First-principles data

crystal & case & theory & remark & result \\
\hline
bilayer of SnSSe (S-Sn-Se from the bottom) midway between AbC AcB and AbC BaC stacking & sites lettered from the bottom, anions in capitals & optB86b-vdW & not checked against measurements; sensitive to the choice of valence shells & energy relative to AbC AcB stacking 16.45 meV per unit cell; interlayer spacing between the facing atomic planes 3.092 Å \\
SnS$_2$-supported PtSSe layer (Se-Pt-S bottom to top) in AbC CbA registry & sites lettered from the bottom, anions in capitals, strained to a common lattice & optB86b-vdW & not checked against measurements; sensitive to the choice of valence shells & energy relative to AbC AcB stacking 81.39 meV per unit cell; interlayer spacing between the facing atomic planes 3.670 Å \\
SnSe$_2$-supported SnSSe layer (Se-Sn-S bottom to top) in AbC CbA registry & sites lettered from the bottom, anions in capitals, strained to a common lattice & r2SCAN+rVV10 & not checked against measurements & energy relative to AbC AcB stacking 84.35 meV per unit cell; interlayer spacing between the facing atomic planes 3.908 Å; electrostatic potential step (vacuum above minus below) -294.8 mV \\
SnSSe(S-Sn-Se)/SnS$_2$, halfway between AbC AcB and AbC BaC, SnSSe on top and its atoms listed from the bottom & sites lettered from the bottom, anions in capitals, strained to a common lattice & rev-vdW-DF2 & not checked against measurements; sensitive to the choice of valence shells & energy relative to AbC AcB stacking 18.40 meV per unit cell; interlayer spacing between the facing atomic planes 3.052 Å \\
antiparallel bilayer of CdI2-type ZnCl2 on HfS2 in AbC CbA stacking & sites lettered from the bottom, anions in capitals, strained to a common lattice & HSE06-D3(BJ) on r2SCAN+rVV10 geometries & not checked against measurements; sensitive to the layer spacing, which this method didn't relax & energy relative to AbC AcB stacking 76.03 meV per unit cell \\